DFT results

| Crystal | Space group | System | Method | Result |
|---|---|---|---|---|
| HfZrCN | P4mm | - | HSE12s | DOS within ~0.4 eV of E_F 0.196 states/eV per atom |
| CdZn5S3Se3 | No. 8 | - | r2SCAN | cell length a 14.70 Å; b 3.953 Å; unit-cell edge length c 9.463 Å |
| SnSiGe2 | No. 26 | substitutional Sb on the Sn site (site 1 of 2), 1 in 8 | r2SCAN | cell length a 4.136 Å; b 8.319 Å; unit-cell edge length c 11.61 Å; ⟨d⟩ from the doped site to its 4 NNs 2.686 Å; relative change in mean atomic volume 0.666 % |
| Pt3Pd2(110) | No. 139 | 3.9 Å film | HSE06 | E_vac − E_F 5.54 eV |